Calculated properties

compound; space group; system; theory; result
Au5TiAs; No. 123; -; optPBE-vdW; "mean density of states in a window of roughly ±0.2 eV centred on E_F 0.660 states/eV per atom; spin polarization around the Fermi energy 2.15 %; maximum atom-resolved spin moment 0.520 μB"
Zn3NiGd2; No. 25; +0.75% strain applied along the [010] axis; r2SCAN; "mean density of states in a window of roughly ±0.2 eV centred on E_F 0.676 states/eV per atom; spin polarization around the Fermi energy 12.97 %; maximum atom-resolved spin moment 6.912 μB"
ordered Ba0.5Sr0.5ZnSn; No. 164; -; LDA; mean density of states in a window of roughly ±0.2 eV centred on E_F 0.264 states/eV per atom
Ni3Co4Ga; P4/mmm; -; BEEF-vdW; "mean density of states in a window of roughly ±0.2 eV centred on E_F 1.186 states/eV per atom; spin polarization around the Fermi energy -66.67 %; maximum atom-resolved spin moment 1.559 μB; magneto-crystalline anisotropy energy per atom (positive values indicate an easy axis) 0.128 meV/atom; magneto-crystalline anisotropy energy (MAE) per volume (positive values favour an easy axis) 1.917 MJ/m³; μ_orb of the most magnetic element 0.086 μB"